compound  space group  method  result
Ca₃Cu₂Zn₇  R3̄m  r2SCAN  reflectivity at 450 nm 68 %; reflectivity at 550 nm 78 %; reflectivity at 633 nm 83 %; reflectivity at 650 nm 82 %
NiHfTe  Cmcm  r²SCAN+rVV10  Vzz(Ni) 9.93 ×10²¹ V/m²; Ni quadrupolar asymmetry parameter ηQ 0.50; magnitude of the Ni quadrupole coupling constant 38.9 MHz; highest nuclear quadrupole resonance frequency of nickel 20.2 MHz; Vzz(Hf) 12.8 ×10²¹ V/m²; Hf quadrupolar asymmetry parameter ηQ 0.90
Co₂TaTe₆  C2/m  r²SCAN+rVV10  theoretical Eg 0.00 eV
MnFePt6  P4/mmm  r2SCAN  B0 237 GPa
V₆PdAs  Pm3̄  r2SCAN  m(V) 0.35 μB; m(Pd) 0.17 μB
La₆IrPt₅  C2/m  r2SCAN  La 5d PDOS at EF (states/eV/La atom) 0.54; La 4f PDOS at EF (states/eV/La atom) 0.067; Ir 5d PDOS at EF (states/eV/Ir atom) 0.097; Pt 5d PDOS at EF (states/eV/Pt atom) 0.054
Hf₂TiS₆  C2/m  r²SCAN+rVV10  B/G 1.43; longitudinal wave velocity 3.85 km/s; transverse elastic wave velocity vt 2.32 km/s; average sound velocity 2.56 km/s; Debye temperature (ΘD) 275 K; κph,min 0.61 W m⁻¹ K⁻¹
HoPdGe  Imm2  r2SCAN  cell volume per atom 19.1 Å^3/atom